AuScO2 in R-3m, (01-12) surface; r2SCAN; surface energy: 0.8 J/m²
Al2SiO5 in I41/amd, temperature: 300; r2SCAN; lattice thermal conductivity in its best direction at 300 K by the Boltzmann equation in r2SCAN: 24.20 W/(m K); mean lattice thermal conductivity with one isotope of each element at 300 K by the Boltzmann equation in r2SCAN: 19.39 W/(m K); share of the heat-carrying phonons' scattering that is by four-phonon collisions at 300 K by the Boltzmann equation in r2SCAN: 6.7 %; free path beyond which half of the heat is carried at 300 K by the Boltzmann equation in r2SCAN: 29.9 nm; lattice thermal conductivity along a at 300 K by the Boltzmann equation in r2SCAN: 24.20 W/(m K); lattice thermal conductivity along b at 300 K by the Boltzmann equation in r2SCAN: 24.20 W/(m K); vs measured: Al2SiO5 (sillimanite, Pnma): thermal conductivity = 9.092 W/(m K) (298 K)
MnGe$_2$O$_6$ in Pnnm, orthorhombic, temperature: 300, grain: 20; r2SCAN (remark: without scattering by spins); lattice thermal conductivity in its best direction at 300 K by the Boltzmann equation in r2SCAN: 54.87 W/(m K); mean lattice thermal conductivity with one isotope of each element at 300 K by the Boltzmann equation in r2SCAN: 37.57 W/(m K); lattice thermal conductivity along a at 300 K by the Boltzmann equation in r2SCAN: 24.11 W/(m K); lattice thermal conductivity along b at 300 K by the Boltzmann equation in r2SCAN: 29.52 W/(m K); lattice thermal conductivity along c at 300 K by the Boltzmann equation in r2SCAN: 54.87 W/(m K)
KNa2PO4 in Pna21; PBEsol; largest longitudinal piezoelectric stress coefficient: 0.27 C/m²; largest longitudinal piezoelectric strain coefficient: 13.4 pC/N; largest longitudinal piezoelectric voltage coefficient: 185.8 mV m/N; largest piezoelectric shear coefficient: 38.4 pC/N; hydrostatic piezoelectric coefficient: 1.5 pC/N; largest coupling of a longitudinal thickness vibration: 1.8 %
Ca$_2$PtInGaAs$_3$ (01-14) in P-3m1, trigonal; r2SCAN+rVV10; surface energy: 0.9 J/m²
Tl$_2$PbBiIn$_3$S$_8$ in C2/m, monoclinic; r2SCAN; volume: 25 Å³ per atom
Cs$_3$As$_9$P$_2$ in Pbcn, orthorhombic; r2SCAN+rVV10; magnetic moment: 0.0 μB per atom
K2MgSb in P4/nmm; r2SCAN; magnetic moment: 0.0 μB per atom
CaB$_2$C$_{14}$ (010) in Imm2, orthorhombic; r2SCAN; surface energy: 0.5 J/m²
GaAlSi2As2 in P3m1, #156, temperature: 300; r2SCAN; lattice thermal conductivity along c at 300 K by the Boltzmann equation in r2SCAN: 34.24 W/(m K)
K8Ba4Y4Se11SI3Br in P21/m, gap: HSE06, wavelength: 193, period: 100, width: 30, height: 150; r2SCAN with the gap of HSE06, with independent particles; film's refractive index n at 193 nm: 2.21; film's extinction coefficient k at 193 nm: 1.17
SrPb$_2$O in I4/mmm, tetragonal; r2SCAN+rVV10; formation energy: -1.5 eV per atom
Ruddlesden-Popper SrLa$_2$Al$_2$O$_7$; HSE06; formation energy: -3.3 eV per atom
lithium oxide in I4$_1$/amd, tetragonal, temperature: 300, grain: 20; HSE06; lattice thermal conductivity in its best direction at 300 K by the Boltzmann equation in HSE06: 22.75 W/(m K); mean lattice thermal conductivity with one isotope of each element at 300 K by the Boltzmann equation in HSE06: 20.10 W/(m K); share of the heat-carrying phonons' scattering that is by four-phonon collisions at 300 K by the Boltzmann equation in HSE06: 8.5 %; free path beyond which half of the heat is carried at 300 K by the Boltzmann equation in HSE06: 20.1 nm; lattice thermal conductivity along a at 300 K by the Boltzmann equation in HSE06: 22.75 W/(m K); lattice thermal conductivity along b at 300 K by the Boltzmann equation in HSE06: 22.75 W/(m K)
Zn$_2$Ge$_3$O$_8$ in P4$_3$32, cubic; r2SCAN; lattice thermal conductivity along a at 300 K by the Boltzmann equation in r2SCAN: 10.97 W/(m K); lattice thermal conductivity along b at 300 K by the Boltzmann equation in r2SCAN: 10.97 W/(m K); lattice thermal conductivity along c at 300 K by the Boltzmann equation in r2SCAN: 10.97 W/(m K); free path beyond which half of the heat is carried at 300 K by the Boltzmann equation in r2SCAN: 146.9 nm; mean lattice thermal conductivity with one isotope of each element at 300 K by the Boltzmann equation in r2SCAN: 11.10 W/(m K); share of the heat-carrying phonons' scattering that is by four-phonon collisions at 300 K by the Boltzmann equation in r2SCAN: 3.0 %
ScMo2SiS7 in P312; r2SCAN; formation energy: -1.2 eV per atom
Pd$_2$AgHg in I4/mmm, tetragonal; PBEsol; phonon-limited resistivity at 300 K along the best direction: 1.68 μΩ cm; ratio of the highest to the lowest resistivity by direction: 1.51; phonon-limited resistivity at 77 K by Ziman's formula: 0.41 μΩ cm; rise of the phonon-limited resistivity with temperature at 300 K: 0.349 % per K; Drude lifetime of the electrons at 300 K: 55.5 fs; plasma energy in PBEsol: 6.38 eV
Ba4Ca2YAgHf8O24 in Pm; HSE06; computed band gap: 5.5 eV
Sr$_{11}$GaSb$_9$ in Iba2, orthorhombic; HSE06; computed band gap: 1.4 eV
Ni$_3$InGa$_2$ in P6/mmm, hexagonal; r2SCAN; phonon-limited resistivity at 300 K along the best direction: 3.78 μΩ cm; ratio of the highest to the lowest resistivity by direction: 7.32; phonon-limited resistivity at 77 K by Ziman's formula in r2SCAN: 1.42 μΩ cm; rise of the phonon-limited resistivity with temperature at 300 K in r2SCAN: 0.361 % per K; Drude lifetime of the electrons at 300 K in r2SCAN: 18.1 fs; plasma energy in r2SCAN: 5.51 eV
KZnN in P6$_3$/mmc, hexagonal; r2SCAN; shear modulus: 42 GPa; Young's modulus: 105 GPa
nickel dioxide in P2/m, monoclinic; r2SCAN; volume: 9 Å³ per atom
InSnGeAs in Pmn21, (010) surface; r2SCAN+rVV10; ionization energy: 4.6 eV
Ba$_6$PdTi$_2$O$_{11}$ in Immm, orthorhombic; r2SCAN; density: 6.24 g/cm³; energy above competing phases: 14 meV/atom; cohesive energy: 5.79 eV/atom